Calculated properties

[hybrid DFT (HSE06)] H interstitial close to the Si(001)/Si4O5N2 interface, 1.3 Å into the Si from interface 1, bonded to 1 Si at charge +1, bonded to 1 Si at charge -1, Fermi level at the VBM of Si, against H2 molecules (remark: one site in one model; includes a wider rearrangement of the stack; not converged with the cell's size; its depth differs with its charge; not checked against measurements): formation energy for a defect charge of -1 = 0.89 eV
[RPBE//rev-vdW-DF2] SiClN(C(CH3)(NCH(CH3)2))(CH(CH3)2) adsorbed on the mixed Ni/Si termination of NiSi(111) (remark: the same calculation in rev-vdW-DF2 missed its lab check; the surface itself rearranges): ΔE_form against gas-phase CH4, NH3, SiH4, HCl and H2 = 7.48 eV
[HISS] O-vacancy defect near the interface between SiO2 and GaN(1-100), a-SiO2, distance to interface 2: 4.3 Å, site coordination: 2 Si, EF = E_VBM(GaN), reference: O2 molecule (remark: one site in one model; not checked against measurements): formation energy for a defect charge of +1 = 3.45 eV, formation energy for a defect charge of 0 = 5.65 eV
[hybrid DFT (HSE06)] H interstitial at the a-SiO2/a-InGaZnO4 interface, structural model 2, 0.2 Å from interface 1 in a-InGaZnO4, bonded to 1 O for q = +1 and to 1 In + 1 Zn for q = -1, EF at the VBM of a-InGaZnO4, relative to H2 molecules (remark: one site in one model; not checked against measurements): formation energy for a defect charge of -1 = 3.29 eV
[hybrid DFT (HSE06)] single F-for-O substitution in an amorphous oxide with cation composition In:Ga:Zn = 1:3:6, O site with bond lengths of 1.87, 1.95 Å (O–Ga) and 1.99, 2.33 Å (O–Zn) before defect formation, εF at the CBM, μ = ½E(F2) and ½E(O2) (remark: a learned potential made the glass; not checked against measurements; one site in one model): energy of formation for charge state +1 = -0.25 eV, energy of formation for charge state -1 = 0.61 eV
[HSE06 (relaxed in HSE06)] self-trapped holes (peroxide, charge state +2) in amorphous In-Zn-O (In:Zn = 1:3), on atoms within a few Å of an O site at the top of the valence band, originally bonded to Zn at 1.96 Å, Zn at 2.03 Å, In at 2.17 Å, In at 2.18 Å, Fermi level at the conduction band minimum, against the perfect film (remark: a learned potential made the glass; not checked against measurements, and a related check on crystals missed; one site in one model): energy of formation for charge state +2 = 2.51 eV
[RPBE//rev-vdW-DF2] Rh(111) with adsorbed CH3CHCHCH2 (remark: the same calculation in rev-vdW-DF2 missed its lab check): formation energy relative to CH4(g) and H2(g) = 3.75 eV
[DD-PBE0] N on O's site in amorphous In-Ga oxide (In:Ga = 3:1), at an O site originally bonded to Ga at 1.95 Å, In at 2.14 Å, In at 2.26 Å, In at 2.45 Å, Fermi level at the conduction band minimum, against ½N2 and ½O2 (remark: a learned potential made the glass; not checked against measurements, and a related check on crystals missed; a single hole may be bound too weakly; one site in one model): energy of formation for charge state 0 = 5.03 eV
[rev-vdW-DF2] Ru(cyclo[CCHCHCHCHCH])(chd) adsorbed on Ru(0001) precovered with 2.5 CN per nm², 1.59 nm² cell, chd: 1,3-cyclohexadiene (remark: this method missed its lab check on clean surfaces): E_f [reference phases: Ru(s), CH4(g), H2(g)] = 9.43 eV, adsorption energy penalty vs. the clean surface (positive = weaker binding) = -0.72 eV
[RPBE//rev-vdW-DF2] CH2CHC adsorbed on Mo/N-terminated β-Mo2N(001) (remark: the same calculation in rev-vdW-DF2 missed its lab check; the program warned about an electronic state): formation energy relative to CH4(g) and H2(g) = 3.30 eV
[RPBE//rev-vdW-DF2] CHCHC* on Co/Si-terminated CoSi(100) with Si* preadsorbed at 16.2 nm⁻², simulation cell of 1.17 nm² in the surface plane (remark: the same calculation in rev-vdW-DF2 missed its lab check on clean surfaces; the surface itself rearranges; the layer rearranges into a lower form than its reference; the layer is metastable): formation energy relative to CH4(g) and H2(g) = 3.76 eV, adsorption energy penalty vs. the clean surface (positive = weaker binding) = -0.94 eV
[HISS] O interstitial in amorphous InGaZnO4 (cooling rate 270 K/ps), at a site where it rests at charge 0 as a peroxide ion, with O bonded to Zn at 2.00 Å, In at 2.07 Å, Ga at 2.30 Å, and O bonded to Ga at 1.95 Å, In at 2.31 Å, In at 2.56 Å, Fermi level at the conduction band minimum, against ½O2 (remark: a learned potential made the glass; not checked against measurements, and a related check on crystals missed; a single hole may be bound too weakly; one site in one model): energy of formation for charge state -1 = -0.02 eV
[r2SCAN+rVV10//rev-vdW-DF2] Ti(HCl)CpNCl adsorbed on N/Ti-terminated TiN(100) (remark: the same calculation in rev-vdW-DF2 missed its lab check; some starts fell apart, so it may be short-lived): formation energy (reference states: Ti(s), CH4(g), HCl(g), NH3(g), H2(g)) = 2.86 eV
[r2SCAN+rVV10//rev-vdW-DF2] SiF adsorbate on Mo3Si(110), Si-terminated (remark: the same calculation in rev-vdW-DF2 missed its lab check): ΔEf (vs. HF(g), SiH4(g), H2(g)) = -1.74 eV
[hybrid DFT (HSE06)] near-interface oxygen vacancy in a-Al2O3/a-InGa3Zn2O8, interface 1, depth 1.1 Å into a-InGa3Zn2O8, CN(Ga) = 2, CN(In) = 1, Fermi energy at the a-InGa3Zn2O8 VBM, molecular O2 as reference (remark: one site in one model; not checked against measurements): formation energy for a defect charge of 0 = 4.10 eV
[RPBE//rev-vdW-DF2] Mo(321) with adsorbed BHCl (remark: the same calculation in rev-vdW-DF2 missed its lab check; some starts fell apart, so it may be short-lived): ΔEf (vs. BH3(g), HCl(g), H2(g)) = -2.34 eV
[HISS] Cl on O's site in amorphous In-Zn oxide (In:Zn = 1:5), at an O site originally bonded to Zn at 1.96 Å, Zn at 1.99 Å, Zn at 2.01 Å, Zn at 2.09 Å, Fermi level at the conduction band minimum, against ½Cl2 and ½O2 (remark: a learned potential made the glass; not checked against measurements; one site in one model; the ion has left its site, so it's more like an interstitial near a neutral vacancy; includes a lasting rearrangement of the glass): energy of formation for charge state -1 = 3.50 eV
[hybrid DFT (HSE06)] near-interface oxygen vacancy in a-Al2O3/a-InGaZnO4, 1.4 Å from interface 2 in a-Al2O3, coordinated by 3 Al, EF at the a-InGaZnO4 VBM, chemical potential referenced to O2 molecules (remark: one site in one model; a nearby site is lower; a lower state of another sort isn't counted; not converged with the cell's size; a lower structure may be missing; not checked against measurements): formation energy for a defect charge of +2 = -0.54 eV
[optB88-vdW//rev-vdW-DF2] CH3CC adsorbed on Si-terminated MnP-type RhSi(011) (axes b < a < c) (remark: the same calculation in rev-vdW-DF2 missed its lab check): formation energy relative to CH4(g) and H2(g) = 3.66 eV
[RPBE//rev-vdW-DF2] Co(CH3C(O)CHC(CH2)O) adsorbed on Al/Co-terminated CoAl(110) (remark: the same calculation in rev-vdW-DF2 missed its lab check): ΔEf [Co(s), CH4(g), H2O(g), H2(g) reference] = 6.66 eV
[DD-PBE0] oxygen interstitial defect in amorphous In-Ga-Zn oxide of metal composition In:Ga:Zn = 2:1:1, at a site where it rests at charge 0 as a peroxide ion, with O bonded to Zn at 2.09 Å, Zn at 2.13 Å, In at 2.36 Å, and O bonded to Ga at 1.95 Å, Zn at 2.08 Å, In at 2.36 Å, Fermi level at the conduction band minimum, against ½O2 (remark: a learned potential made the glass; not checked against measurements, and a related check on crystals missed; one site in one model): energy of formation for charge state 0 = 0.88 eV
[HSE06 (relaxed in HSE06)] (N2)_i in a-InGaO (In:Ga = 1:1), site next to a void, relaxing at q = 0 to an N2 molecule with no N–metal bonds, Fermi level at the CBM, referenced to gas-phase N2 (remark: a learned potential made the glass; not checked against measurements; without dispersion; one site in one model): energy of formation for charge state 0 = 2.14 eV
[HSE06 (relaxed in HSE06)] oxygen interstitial defect in amorphous In-Ga-Zn oxide of metal composition In:Ga:Zn = 3:1:2, peroxide when q = 0, with d(O–In) = 2.15, 2.17 Å for one O, d(O–Zn) = 2.00 Å and d(O–In) = 2.26 Å for the other, εF at the CBM, O-rich limit (½O2 reference) (remark: a learned potential made the glass; not checked against measurements, and a related check on crystals missed; one site in one model): energy of formation for charge state 0 = 1.20 eV, energy of formation for charge state -1 = 0.55 eV, energy of formation for charge state -2 = -0.63 eV
[optB88-vdW//rev-vdW-DF2] adsorbed SiH2Br on the silicon-terminated (210) surface of TiSi (indexed with b < c < a) (remark: the same calculation in rev-vdW-DF2 missed its lab check): ΔEf (vs. SiH4(g), HBr(g), H2(g)) = -2.04 eV